DFT results

| Formula | Space group | System | Theory | Remark | Total magnetic moment per atom [Bohr magnetons per atom] |
|---|---|---|---|---|---|
| (11-20)-oriented CoIr3 surface | R-3m | 6.7 Å thick film | PBEsol | - | 0.50 |
| Ta2CrFe | Pm-3m | - | TM | doubtful | 0.03 |
| TaFe4Al3 | P4/mmm | (110) surface, 8.3 Å film | r2SCAN | - | 0.99 |
| MoO2 | - | thin (111)-oriented layer, about 8 Å thick, with selenium in place of the outermost oxygen | HSEsol | doubtful: the run may have ended in a false, metastable or unconverged electronic or spin state | 0.22 |
| (110)-oriented AlFeMnNb surface | F-43m | 4.2 Å thick film | HSE06 | - | 1.20 |
| FeMnSi2 | P2_1 | - | PBEsol | - | 0.22 |
| CrPd4 | I4/m | (001) surface, 3.9 Å film | MS1 | not the ground state | 0.66 |
| GaRhVTi | F-43m | - | HSE06 | - | 0.75 |
| (100)-oriented NiInO3 surface | Pnma | 10.6 Å thick film | HSE06 | - | 0.20 |
| Fe2S3N | Pm | - | r2SCAN | - | 0.16 |
| CuAcF6 | R-3m | - | HSE12 | - | 0.25 |
| (111)-oriented Rh6Fe2B surface | Fm-3m | 17.9 Å thick film | r2SCAN | - | 1.02 |
| (100)-oriented NiMnCaP2 surface | I-4m2 | 3.8 Å thick film | LDA | - | 0.47 |
| Co2Ag3Al3 | Cm | (010) surface, 4.3 Å film | HSE03 | - | 0.47 |
| (010)-oriented Pd3Co3Fe surface | Imm2 | 3.5 Å thick film | PBEsol | - | 1.42 |
| HoTl3 | Pm-3m | - | r2SCAN | - | 0.97 |